{"formula": "CaIrGaSn", "sg": "Cmc2_1", "xc": "PET-OMAD-S (machine-learned potential)", "lowest zone-center optical phonon frequency (negative if imaginary) [1/cm]": 81.48}
{"formula": "ThSi2-type yttrium disilicide", "sg": "I4_1/amd", "case": "Ta substituting for Y, 5.56% Ta", "xc": "DFT (r2SCAN)", "density of states N(E) averaged over approximately E_F ± 0.4 eV [states/eV per atom]": 0.423}